{"formula": "low-density amorphous structure of InGaZnO₄ at 5.24 grams per cubic centimetre", "case": "O atom (of those within 4 Å) whose 1s level changes most at interstitial H (charge -1)", "xc": "LAK on r²SCAN geometries", "remark": "such values missed their lab check; a learned potential made the glass; some sites aren't minima in HSE06; some sites include a lasting rearrangement of the glass; most sites probably have a lower form", "site-averaged magnitude of C_Q for ¹⁷O (32 sites) [MHz]": 3.70, "unsigned ¹⁷O QCC (C_Q), min. over 32 sites [MHz]": 1.20, "¹⁷O C_Q magnitude (max of 32 sites) [MHz]": 5.39, "¹⁷O NQCC (C_Q) magnitude scatter (1σ, N = 32 sites) [MHz]": 1.05, "mean abs(C_Q) of ¹⁷O bonded to 2 Ga and 1 Zn (4 sites) [MHz]": 4.63, "mean abs(C_Q) of ¹⁷O bonded to 1 Ga and 2 Zn (4 sites) [MHz]": 3.73}